Calculated properties

[HSE06] Tl3SbO3 (space group P-3m1): calculated least direct gap = 1.42 eV
[HSE06] cubic scandium(III) oxide: calculated least direct gap = 5.69 eV; vs experiment: band gap 6.0 eV (approximate)
[HSE06] orthorhombic cesium tin triiodide (space group Cmcm): calculated least direct gap = 2.23 eV
[HSE06] YCuSe2 (space group P21/c): calculated least direct gap = 1.78 eV